Calculated properties

an N dangling bond (backed by two Si) with added H near the interface of Si3N4 on the polar faces of Al0.25Ga0.75N, 3.4 Å into the amorphous Si3N4 from interface 2, the N face, (000-1), of Al0.25Ga0.75N against Si3N4 | r²SCAN (remark: one site in one model; a lower structure may be missing; not checked against measurements) | ΔE(passivation) with H2 molecules as the source or sink of atoms, for ε_F at midgap in Al0.25Ga0.75N (negative values exothermic) -1.93 eV
near-interface C_O plus H in an a-Al2O3/a-InGaZnO4 stack, 3.5 Å from interface 2 on the amorphous InGaZnO4 side | r²SCAN (remark: one site in one model; includes a wider rearrangement of the stack; an unsure charge correction; the passivant doesn't stay bonded at the defect; not checked against measurements) | reaction energy for defect passivation using H2 molecules as source or sink of atoms, Fermi level at the middle of the amorphous InGaZnO4 band gap (exothermic negative) -0.92 eV
an O vacancy with added H near the interface of amorphous Al2O3 on bixbyite In2O3(001), 0.0 Å into the amorphous Al2O3 from interface 2 | HSE (remark: one site in one model; includes a wider rearrangement of the stack; a lower structure may be missing; the passivant doesn't stay bonded at the defect; not checked against measurements) | ΔE_pass (vs. molecular H2, E_F at bixbyite In2O3 midgap, negative if exothermic) -1.83 eV
near-interfacial V_O (H added) in HfO2/Ge(001), 0.4 Å from the upper (001) face of Ge, interface 1, into amorphous HfO2 | HISS (remark: one site in one model; the passivant doesn't stay bonded at the defect; includes a wider rearrangement of the stack; not checked against measurements) | ΔE_pass (molecular H2 reference, E_F at Ge midgap, negative if exothermic) -1.25 eV
near-interface V_Si-4H complex at SiO2 on Si(001), model 2, at a depth of 2.7 Å in the Si from interface 1 | HSE (remark: one site in one model; includes a wider rearrangement of the stack; not checked against measurements) | ΔE_pass (molecular H2 reference, E_F at Si midgap, negative if exothermic) -1.76 eV
O-deficient site (V_O) with added H close to the a-HfO2/a-InGaZn4O7 interface, 0.6 Å from interface 1 on the amorphous InGaZn4O7 side | HISS (remark: one site in one model; the defect moves or rebonds away from this site; a lower state of another sort isn't counted; a lower structure may be missing; the passivant doesn't stay bonded at the defect; a nearby site is lower; includes a wider rearrangement of the stack; its depth differs with its charge; not checked against measurements) | reaction energy for defect passivation using H2 molecules as source or sink of atoms, Fermi level at the middle of the amorphous InGaZn4O7 band gap (exothermic negative) -2.76 eV
V_O + H near the interface of amorphous HfO2 on single-layer WS2, 1.1 Å from interface 1 on the amorphous HfO2 side | HSE06+D3(BJ) (remark: one site in one model; the defect moves or rebonds away from this site; a lower structure may be missing; the passivant doesn't stay bonded at the defect; includes a wider rearrangement of the stack; not checked against measurements) | ΔE_rxn for passivation against H2 molecules at a mid-gap E_F of monolayer WS2 (negative exothermic) -0.92 eV
O-deficient site (V_O) with added H close to the a-HfO2/a-InGaZnO4 interface, 1.1 Å from interface 1 on the amorphous HfO2 side | HSE (remark: one site in one model; the defect moves or rebonds away from this site; a lower state of another sort isn't counted; a lower structure may be missing; the passivant doesn't stay bonded at the defect; includes a wider rearrangement of the stack; not checked against measurements) | reaction energy for defect passivation using H2 molecules as source or sink of atoms, Fermi level at the middle of the amorphous InGaZnO4 band gap (exothermic negative) -2.19 eV
near-interfacial V_O (H added) in GeO2/Ge(001), 0.4 Å from interface 1 on the amorphous GeO2 side | r²SCAN (remark: one site in one model; the passivant doesn't stay bonded at the defect; not checked against measurements) | ΔE_pass (molecular H2 reference, E_F at Ge midgap, negative if exothermic) -0.11 eV
near-interfacial V_O defect containing 2 added H atoms, a-La2O3 on a-HfO2, 0.5 Å from interface 1 on the amorphous HfO2 side | HSE (remark: one site in one model; a lower structure may be missing; includes a wider rearrangement of the stack; not checked against measurements) | reaction energy for defect passivation using H2 molecules as source or sink of atoms, Fermi level at the middle of the amorphous La2O3 band gap (exothermic negative) -1.01 eV
Pt on Si's site with added H near the interface of SiO2 on Si0.75Ge0.25(001) strained to Si, in the Si0.75Ge0.25, 3.4 Å away from interface 1 | r²SCAN (remark: one site in one model; not checked against measurements) | ΔE(passivation) with H2 molecules as the source or sink of atoms, for ε_F at midgap in Si0.75Ge0.25 (negative values exothermic) -0.18 eV
Sn on Ga's site with added H near the interface of amorphous SiO2 on β-Ga2O3(-201), 2.6 Å into the β-Ga2O3 from interface 1 | HISS (remark: one site in one model; not checked against measurements) | passivation reaction energy (negative if exothermic) exchanging atoms with H2 molecules (Fermi level at mid-gap of β-Ga2O3) -0.71 eV